DD-r²SCANH with spin-orbit coupling predicts that orthorhombic HgCdBe₃Se₅ in #20 has a calculated electronic band gap of 2.77 eV.
HSE06 gives tetragonal Cs₈PdI₆ in #139 a calculated electronic band gap of 1.41 eV.
HSE06 gives cubic TaCoGe in #216 a calculated electronic band gap of 1.76 eV.
HSE06 predicts that NaSr2AsO4 in Pmn21 has a calculated electronic band gap of 4.62 eV.
r²SCAN predicts that monoclinic CaCoO(AsO₄) in #15 has a calculated electronic band gap of 0.96 eV.
r²SCAN gives Os3Ga2As5 in I-43m a calculated electronic band gap of 0.50 eV.
r²SCAN+U predicts that LiY7Ni7CrF40 in P1 has a calculated electronic band gap of 0.42 eV.
G0W0 with spin-orbit coupling gives AgZn3Pd(PO4)3 in C2/c a calculated electronic band gap of 3.47 eV.
HSEsol gives LiSr2SiH in P63/mmc a calculated electronic band gap of 1.07 eV.
r²SCANh gives triclinic Sr₁₆Bi₈Sc₇RhO₄₈ in #2 a calculated electronic band gap of 1.94 eV.
G0W0 with spin-orbit coupling predicts that monoclinic Cs₂SeS in #14 has a calculated electronic band gap of 3.72 eV.
G0W0 with spin-orbit coupling gives monoclinic Li₂(NH₃)₂Te in #12 a calculated electronic band gap of 4.11 eV.
r²SCAN gives tetragonal CaY₄AgAlBi in #127 a calculated electronic band gap of 0.00 eV.
HSE06 gives perovskite CaHfO₃ a calculated electronic band gap of 6.17 eV.
r²SCAN+rVV10 predicts that orthorhombic LaAg₂AlS₄ in #23 has a calculated electronic band gap of 0.54 eV.
HSE06 gives monoclinic BiW₂Se₃SBr₂Cl in #5 a calculated electronic band gap of 1.82 eV.
DD-r²SCANH with spin-orbit coupling predicts that LaTeBr in Pnma has a calculated electronic band gap of 3.37 eV.
HSE06 predicts that tetragonal La₂Ta₂O₇Cl₂ in #84 has a calculated electronic band gap of 4.34 eV.
G0W0 with spin-orbit coupling predicts that monoclinic SbSe₂ in #12 has a calculated electronic band gap of 1.37 eV.
HSE06 gives ScOI in P63/m a calculated electronic band gap of 3.52 eV.
r²SCAN gives trigonal Hf₂Zr₂Pb₂C₃ in #164 a calculated electronic band gap of 0.00 eV.
DD-r²SCANH with spin-orbit coupling predicts that Nb5V7O30 in P2 has a calculated electronic band gap of 3.57 eV.
r²SCAN+rVV10 gives tetragonal Na₂Zn₁₁S₁₂ in #115 a calculated electronic band gap of 2.52 eV.
HSE06 gives Ta5NbIr4Pt2Al4Sb2 in C2 a calculated electronic band gap of 0.31 eV.
HSE06 gives orthorhombic SrAg₃F₆ in #65 a calculated electronic band gap of 1.43 eV.
HSE06 predicts that RbReO4 in I41/a has a calculated electronic band gap of 5.78 eV.
HSE06 predicts that tetragonal NaLiCa₂Lu₂Si₂O₈F₄ in #142 has a calculated electronic band gap of 6.48 eV.
r²SCANh gives monoclinic PdGe₁₁O₂₄ in #5 a calculated electronic band gap of 3.23 eV.
r²SCAN gives cubic Co₂ZnAl in #225 a calculated electronic band gap of 0.00 eV.
HSE06 predicts that K2Na4Sr12O15 in I4/mmm has a calculated electronic band gap of 3.40 eV.
HSE06 gives orthorhombic Mg₄ZnO₅ in #63 a calculated electronic band gap of 4.08 eV.
HSE06 gives Bi14GeTcAs8S12 in P3m1 a calculated electronic band gap of 0.93 eV.